First-principles data

Calculations on an H atom (neighbours Ga at 1.64 Å (which has 3 O), In at 2.11 Å (5 O); nearest O at 2.73 and 2.76 Å) at an O vacancy holding two H (charge 0; as two H on metals; the missing O was bonded to 3 In and 1 Ga; nearest metals Ga at 1.9 Å, In at 2.3 Å, In at 2.4 Å, In at 2.8 Å and In at 3.6 Å) in low-density a-InGaZnO₄ (ρ = 5.53 g/cm³) with LAK on r²SCAN geometries (remark: such values missed their lab check, which had only other elements; a learned potential made the glass; includes a lasting rearrangement of the glass) yield a ²H C_Q of 0.065 MHz and an EFG tensor asymmetry of 0.32.

Calculations on an H atom (neighbours In at 1.78 Å (which has 5 O), Zn at 1.86 Å (4 O); nearest O at 2.48 and 2.55 Å) at interstitial H (charge -1; as H on metal; nearest metals In at 1.8 Å, Zn at 1.9 Å, In at 2.7 Å, Zn at 2.8 Å and Zn at 3.6 Å) in amorphous phase of In-Ga-Zn-O with 5:1:3 cation stoichiometry with HSE06 on r²SCAN geometries (remark: such values missed their lab check, which had only other elements; a learned potential made the glass; usually not the lowest form at this charge) yield a ²H C_Q of 0.047 MHz and an EFG tensor asymmetry of 0.61.

Calculations on an H atom (neighbours Zn at 1.67 Å (which has 3 O), Zn at 1.70 Å (4 O); nearest O at 2.74 and 2.75 Å) at an O vacancy holding one H (charge +1; as H on metal; the missing O was bonded to 1 In and 2 Zn; nearest metals Zn at 1.8 Å, Zn at 1.9 Å, In at 2.8 Å, Zn at 2.8 Å and Zn at 3.3 Å) in amorphous phase of In-Ga-Zn-O with 1:1:2 cation stoichiometry with LAK on r²SCAN geometries (remark: such values missed their lab check, which had only other elements; a learned potential made the glass; the sign means little, as η is near 1) yield a ²H C_Q of -0.043 MHz and an EFG tensor asymmetry of 0.93.

With r2SCAN, we obtain for an H atom (of a hydroxyl; nearest O at 0.993 and 1.65 Å; its O has Ga at 1.88 Å (which has 4 O), In at 2.36 Å (5 O)) at an O vacancy holding two H (charge +2; as one H on metal and a hydroxyl; the missing O was bonded to 3 In and 1 Ga; nearest metals Ga at 1.7 Å, In at 2.3 Å, In at 2.6 Å, In at 2.9 Å and In at 3.3 Å) in amorphous phase of In-Ga-Zn-O with 3:1:1 cation stoichiometry (remark: such values missed their lab check, which had only other elements; a learned potential made the glass) a ²H C_Q of 0.204 MHz and an EFG tensor asymmetry of 0.10.

With HSE06 on r²SCAN geometries, we obtain for an H atom (neighbours Zn at 1.64 Å (which has 4 O), Zn at 1.69 Å (3 O); nearest O at 2.72 and 2.73 Å) at interstitial H (charge -1; as H on metal; nearest metals Zn at 1.6 Å, Zn at 1.7 Å, Zn at 2.7 Å, Zn at 3.0 Å and Zn at 3.0 Å) in amorphous In-Ga-Zn oxide (In:Ga:Zn = 1:3:6) (remark: such values missed their lab check, which had only other elements; a learned potential made the glass; usually not the lowest form at this charge; the sign means little, as η is near 1) a ²H C_Q of 0.048 MHz and an EFG tensor asymmetry of 0.94.

Calculations on an H atom (of a hydroxyl; nearest O at 0.971 and 2.12 Å; its O has Zn at 2.08 Å (which has 5 O), In at 2.27 Å (6 O), In at 2.32 Å (6 O)) at interstitial H (charge +1; as a hydroxyl; nearest metals Zn at 2.4 Å, In at 2.5 Å, In at 2.8 Å, Ga at 2.9 Å and Zn at 2.9 Å) in amorphous phase of In-Ga-Zn-O with 1:3:2 cation stoichiometry with LAK on r²SCAN geometries (remark: such values missed their lab check, which had only other elements; a learned potential made the glass) yield a ²H C_Q of 0.286 MHz and an EFG tensor asymmetry of 0.04.

With r2SCAN, we obtain for an H atom (neighbours Ga at 1.66 Å (which has 3 O), In at 1.93 Å (4 O); nearest O at 2.51 and 2.70 Å) at an O vacancy holding one H (charge +1; as H on metal; the missing O was bonded to 1 In, 1 Ga and 1 Zn; nearest metals Ga at 1.8 Å, In at 2.1 Å, Zn at 2.5 Å, Ga at 2.8 Å and Zn at 3.4 Å) in amorphous phase of In-Ga-Zn-O with 1:2:1 cation stoichiometry (remark: such values missed their lab check, which had only other elements; a learned potential made the glass) a ²H C_Q of 0.058 MHz and an EFG tensor asymmetry of 0.40.

Calculations on an H atom (of a hydroxyl; nearest O at 1.022 and 1.50 Å; its O has Ga at 1.94 Å (which has 5 O), In at 2.18 Å (6 O), In at 2.54 Å (6 O)) at interstitial H (charge +1; as a hydroxyl; nearest metals Ga at 2.4 Å, Ga at 2.5 Å, In at 2.5 Å, In at 2.6 Å and Ga at 3.1 Å) in non-crystalline In-Ga oxide of metal composition In:Ga = 1:1 with LAK on r²SCAN geometries (remark: such values missed their lab check, which had only other elements; a learned potential made the glass) yield a ²H C_Q of 0.136 MHz and an EFG tensor asymmetry of 0.06.